Crystal; Symmetry; Case; Method; Density of states N(E) averaged over approximately E_F ± 0.2 eV [states/eV per atom]
VWSi4; P4/mmm; -; r2SCAN meta-GGA; 0.285
CuNi2Ru2(110); I4/mmm; d_slab = 5.5 Å; GGA-PBEsol; 1.135